DFT results

Within r²SCAN, Hf on Al's site next to interstitial H in rhombohedral LaAlO3 in R-3c (charge +1, C1 symmetry, local vibrational mode: the 4th highest of 4) (remark: may depend on the cell's size and k-points) is found to have a mode kinetic energy fraction on the defect H of 0.37, a mode kinetic energy fraction on the top contributor of 4 nearby O atoms of 0.11, a fractional contribution to the kinetic energy of the mode from one oxygen atom located 1.54 Å from the defect hydrogen of 0.10, a modal KE fraction (nearby O, 2nd highest value of 4) of 0.09, a fractional contribution of a nearby oxygen atom to the kinetic energy of the mode (3rd highest of 4 such contributions) of 0.09 and a mode kinetic energy fraction on the 4th-largest contributor of 4 nearby O atoms of 0.09.
Within r²SCAN, Se on P's site next to interstitial H in zinc-blende InP in F-43m (charge 0, C3v symmetry, local vibrational mode: the highest of 2 found about its light atoms, mainly a stretch of In-H) is found to have a mode kinetic energy fraction on the defect H of 0.99 and an angle of the mode eigenvector to a ⟨111⟩ axis at the defect's hydrogen atom of 0 deg.
Within r²SCAN, a C-on-Si antisite defect paired with Mg substituting for Si in 4H-SiC in P63mc, no. 186 (4H polytype, charge -2, C1 symmetry, local vibrational mode: the 2nd highest of 4, mostly of atoms other than the defect's C, in a phonon gap) is found to have a fractional contribution to the mode kinetic energy from one C neighbor 1.70 Å from the defect's C of 0.24, a fractional contribution to the mode kinetic energy from one C neighbor 1.71 Å from the defect's C of 0.21, a fractional contribution to the mode kinetic energy from one C neighbor 1.59 Å from the defect's C of 0.11 and a mode kinetic energy fraction on the defect C of 0.10.
Al substituting for Zn paired with Li substituting for Zn in ZnO (charge 0, Cs symmetry, local vibrational mode: the 7th highest of 10, in a phonon gap) was studied in r²SCAN, where its proportion of the vibrational mode's kinetic energy carried by an O neighbour 1.96 Å away from the Li of the defect (greater share of 2 such neighbours) equals 0.24, its fraction of the mode's kinetic energy on an O atom 1.96 Å from the defect's Li (smaller fraction of 2 such atoms) equals 0.22, its mode kinetic energy fraction on the defect Li equals 0.13 and its mode KE fraction on one nearby Zn equals 0.06.
N substituting for As paired with O substituting for As in GaAs (charge +1, Cs symmetry, local vibrational mode: the highest of 6, mainly a stretch of Ga-N) was studied in r²SCAN, where its mode kinetic energy fraction on the defect N equals 0.92, its fraction of the mode's kinetic energy on a Ga atom 1.97 Å from the defect's N atom equals 0.07 and its angle of the mode eigenvector to a ⟨111⟩ axis at the defect's nitrogen atom equals 19 deg.